Crystal, Space group, Functional, Remark, ΔE_mix vs. C2/m SrN and C2/m SrP [meV atom⁻¹]
Sr4PN3, "Cm, No. 8", HISS, doubtful: it relaxed to a cell whose proportions differ from the given one's by over 8%, 2.623